Simulation summary

Pt2Sc6C [P21/c]; r2SCAN; Sc–C nearest-neighbor distance: 2.22 Å; Sc–Pt nearest-neighbor distance: 2.67 Å
ZrScTe3 [C2/m]; r²SCAN+rVV10; E_f: -1.2 eV per atom